First-principles data

Within BLYP, orthorhombic Ca2TaIr4Ga3 (#21) is found to have a density of states within about 0.4 eV of the Fermi energy of 0.492 states/eV per atom.
Within SG4, Hf5In2 (P-1) is found to have a density of states within about 0.4 eV of the Fermi energy of 0.914 states/eV per atom.
A neutral Sn-on-In antisite (site 1 of 4) in Au5Ag3In6Sn2 (Pmm2) (32-atom cell) was studied in HSE, where its density of states within about 0.4 eV of the Fermi energy equals 0.272 states/eV per atom.
A substitutional Bi impurity at the Si site (Bi_{Si}) (site 1 of 3) in tetragonal Co6HfZr2Si6 (#139) (16.7% Bi-doped) was studied in AM05, where its density of states within about 0.4 eV of the Fermi energy equals 0.705 states/eV per atom.
Within GGA-PBEsol, cubic Rh2CuAl (#225) is found to have a density of states within about 0.4 eV of the Fermi energy of 0.951 states/eV per atom.
Within HSEsol, neutral Ni on the As site (Ni_{As}) in hexagonal Zr2NiAsP (#194) (30-atom supercell) is found to have a density of states within about 0.4 eV of the Fermi energy of 0.330 states/eV per atom.
The neutral Y vacancy (V_{Y}) (site 1 of 2) in tetragonal CaLaY2Ru (#123) (30-atom supercell) was studied in HISS, where its density of states within about 0.4 eV of the Fermi energy equals 0.759 states/eV per atom.
Within OFR2, a neutral Ag-on-Pd antisite (site 1 of 4) in ScPd9Ag2 (P4/mmm) (24-atom cell) is found to have a density of states within about 0.4 eV of the Fermi energy of 0.783 states/eV per atom.
The neutral Sc vacancy (V_{Sc}) in tetragonal SrSc2In3 (#123) (24-atom supercell) was studied in OFR2, where its density of states within about 0.4 eV of the Fermi energy equals 0.660 states/eV per atom.
A substitutional In impurity at the Zn site (In_{Zn}) (site 3 of 3) in orthorhombic Sr2Pd4Zn5 (#69) (substituted fraction x = 1/15) was studied in r²SCAN, where its density of states within about 0.4 eV of the Fermi energy equals 0.352 states/eV per atom.
Within HSE, Ge substituting for O (site 2 of 2) in Cu4O3 (I41/amd) (16.7% Ge) is found to have a density of states within about 0.4 eV of the Fermi energy of 0.057 states/eV per atom, a spin polarisation in the vicinity of the Fermi level of -18.24 %, a net spin magnetization integrated over the cell of 2 Bohr magnetons and a largest local magnetic moment (spin contribution) of 0.710 Bohr magnetons.
A substitutional W impurity at the Mo site (W_{Mo}) in Ir3Ge7-type molybdenum antimonide (8.33% W-doped) was studied in GGA-PBEsol, where its density of states within about 0.4 eV of the Fermi energy equals 0.839 states/eV per atom.
Within DFT-LDA, tetragonal PdCuZn2 (#123) is found to have a density of states within about 0.4 eV of the Fermi energy of 0.327 states/eV per atom.
Within r²SCAN, monoclinic Pt5P2 (#15) is found to have a density of states within about 0.4 eV of the Fermi energy of 0.400 states/eV per atom.
Within vdW-DF3-opt1, the neutral As vacancy (V_{As}) (5-fold site) in tetragonal Hf2GeAs3 (#115) (24-atom supercell) is found to have a density of states within about 0.4 eV of the Fermi energy of 0.320 states/eV per atom.
Within AM05, the neutral S vacancy (V_{S}) (next to 1 Ni) in a sheet of NiTa2S6 (27-atom supercell) is found to have a density of states within about 0.4 eV of the Fermi energy of 0.291 states/eV per atom, a spin polarisation in the vicinity of the Fermi level of 0.32 % and a largest local magnetic moment (spin contribution) of 0.365 Bohr magnetons.
Within HISS, A15 Nb3Sn (Pm-3n) is found to have a density of states within about 0.4 eV of the Fermi energy of 0.905 states/eV per atom.
Within DFT-LDA, tetragonal Hf2AgCu (#99) is found to have a density of states within about 0.4 eV of the Fermi energy of 0.522 states/eV per atom.
Within GGA-PBEsol, a neutral Si vacancy in CaYPd5Si2 (P4/mmm) (36-atom cell) is found to have a density of states within about 0.4 eV of the Fermi energy of 0.458 states/eV per atom.
Within r²SCAN, monoclinic Sc4AsTe2Se2 (#12) is found to have a density of states within about 0.4 eV of the Fermi energy of 0.373 states/eV per atom, a G_Hill of 40.05 GPa, an E_VRH of 97.59 GPa, an energy relative to the composition-weighted average of Sc4AsSe4 and Sc4AsTe4 in their I4/m forms of 23.98 meV atom⁻¹, a Poisson's ratio (Voigt–Reuss–Hill average) of 0.218 and a longitudinal sound speed in the polycrystalline material of 4.716 km/s.
Within BEEF-vdW, a substitutional Ni impurity at the Cu site (Ni_{Cu}) in cubic Pd2CuAs (#225) (substituted fraction x = 1/8) is found to have a density of states within about 0.4 eV of the Fermi energy of 0.473 states/eV per atom.
Within r2SCAN+rVV10, a substitutional Pd impurity at the Au site (Pd_{Au}) in hexagonal NbAu2 (#191) (substituted fraction x = 1/18) is found to have a density of states within about 0.4 eV of the Fermi energy of 0.309 states/eV per atom.
As substituting for Te (site 1 of 2) in Zr3SSe3Te2 (P3m1) (1 in 8) was studied in rVV10, where its density of states within about 0.4 eV of the Fermi energy equals 0.282 states/eV per atom.
Within GGA-PBEsol, Cl substituting for O (site 3 of 3) in LaO2 (P-1) (1 in 18) is found to have a density of states within about 0.4 eV of the Fermi energy of 0.570 states/eV per atom.